DFT results

Q: What does transition-state theory on optB88-vdW//r2SCAN+rVV10 (no better than guessing on published processes) give for the initial uptake of (cyclopentadienyl)tris(dimethylamido)hafnium after the inhibitor iodoethane (100 Pa; a layer with a one-molecule gap in each cell wherever it stays) on clean Ru(0001) vs. amorphous HfO2 with 6.7 OH/nm² (10 Pa precursor partial pressure) (remark: r2SCAN+rVV10 missed its lab check on sticking probabilities; first steps on ideal surfaces, not a film's selectivity; one patch of a glass that a learned potential made; this approach missed its lab check on selectivity; uptake on Ru(0001) may be too high)?
A: The log10 of the uptake rate on Ru(0001) over that on HfO2 (150 °C) is 0.0 and the log10 of the uptake rate on Ru(0001) over that on HfO2 (250 °C) is -0.8.